D022 VAl3 in I4/mmm, (100) surface, 5.6 Å film by LDA → density of states within about 0.2 eV of the Fermi level 0.698 states/eV per atom, spin polarisation near the Fermi level -12.81 %, largest spin moment on one atom 0.557 μB
NbAu4 in I4/mmm, (101) surface, 8.6 Å film by r2SCAN → density of states within about 0.2 eV of the Fermi level 0.486 states/eV per atom
orthorhombic Sr2OTe in Cmcm, (110) face, 8.1 Å thick layer by r2SCAN → ionization potential 4.32 eV
orthorhombic Ba2Lu2O5 in Ima2, neutral Li_i defect, calculated in a cell of 36 atoms by r2SCAN (remark: doubtful) → net spin moment of the cell 1 μB
rhombohedral CoPt3Ni3 in R3m, (11-20) face, 5.3 Å thick layer by GAM (remark: doubtful: it includes the strain energy of another functional's geometry) → surface energy 1.88 J/m²
NbSiSb in P4/nmm, (100) surface, 3.6 Å film by AM05 (remark: doubtful: it includes the strain energy of another functional's geometry) → surface energy 1.80 J/m²
tetragonal Sr2PdPt3Sb4 in P-4m2, neutral Sb_Sr defect, calculated in a cell of 30 atoms by r2SCAN → density of states within about 0.4 eV of the Fermi level 0.414 states/eV per atom
trigonal In5GaSe6 in P3m1, Pb_In defect (site 2 of 5), 1-in-20 replacement by BEEF-vdW (remark: doubtful: the moment doesn't fit the electron count, so bands are partly filled on this k-mesh) → net spin moment of the cell 0.662 μB, largest spin moment on one atom 0.104 μB